Simulation summary

[DFT-r2SCAN] monoclinic intermetallic V2Cr6Mn (C2/m): partial DOS of V 3d states at EF per eV and V atom = 0.71, partial DOS of Cr 3d states at EF per eV and Cr atom = 0.21, partial DOS of Mn 3d states at EF per eV and Mn atom = 0.19